DFT results

1. rubidium hexafluorostannate (P-3), neutral F monovacancy, 27-atom host supercell: SCAN total magnetization of the cell 1 μ_B, largest on-site spin moment 0.414 μ_B
2. MoO2Br2, Cl substituting for O (site 2 of 2) in a sheet, 25% Cl: DFT (r2SCAN) total magnetization of the cell 1 μ_B, largest on-site spin moment 0.684 μ_B
3. Ga2AlAs3 (P-4m2), neutral native Al interstitial, 24-atom host supercell: vdW-DF2 (remark: doubtful) total magnetization of the cell 0.078 μ_B, largest on-site spin moment 0.026 μ_B
4. ordered Cd0.5Zn0.5O (P3m1), N substituting for O (next to 1 Cd and 3 Zn), 1-in-18 replacement: DFT (PBEsol) (remark: doubtful: the moment doesn't fit the electron count, so bands are partly filled on this k-mesh) total magnetization of the cell 0.856 μ_B, largest on-site spin moment 0.212 μ_B
5. potassium tetrachloropalladate (P4/mmm), Sb substituting for Pd, 1-in-4 replacement: DFT (LDA) total magnetization of the cell 0.992 μ_B, largest on-site spin moment 0.626 μ_B
6. R-phase bismuth ferrite, neutral antisite Fe on the Bi sublattice, 30-atom host supercell: PBE+U total magnetization of the cell 5.001 μ_B, largest on-site spin moment 4.231 μ_B
7. BiSbSe2Te, As substituting for Se (next to 1 Bi and 2 Sb) in a sheet, 1-in-8 replacement: DFT (LDA) (remark: doubtful) total magnetization of the cell 0.016 μ_B, largest on-site spin moment 0.002 μ_B
8. ordered W0.5Mo0.5O3 (P21/m), N substituting for O (site 6 of 6), dopant: N, 4.17%: optB88-vdW total magnetization of the cell 1 μ_B, largest on-site spin moment 0.744 μ_B
9. ordered Hf0.75Zr0.25O2 (P2/m), neutral Hf monovacancy (site 2 of 2), 24-atom host supercell: DFT (PBE) total magnetization of the cell 3.985 μ_B
10. LuScTa2O8 (P2), Ir substituting for Ta (site 1 of 2), 1 in 4: DFT (PBEsol) total magnetization of the cell 2 μ_B, largest on-site spin moment 1.071 μ_B
11. Ga4Al2SbAs5 (P3m1), Be substituting for Al (site 2 of 2), dopant: Be, 12.5%: DFT (PBEsol) (remark: doubtful: the moment doesn't fit the electron count, so bands are partly filled on this k-mesh) total magnetization of the cell 0.555 μ_B, largest on-site spin moment 0.045 μ_B
12. ordered CsCl0.6Br0.4 (Cmmm), neutral Br monovacancy, 30-atom host supercell: DFT (PBEsol) (remark: doubtful) total magnetization of the cell 1.001 μ_B